{"compound": "Cd2HgZn3Se6", "space_group": "Cm", "system": "S substituting for Se (next to 1 Cd, 2 Hg and 1 Zn), 1 in 18", "method": "HSEsol", "calculated widest gap near the Fermi level [eV]": 1.473, "calculated gap between filled and empty levels [eV]": 1.473}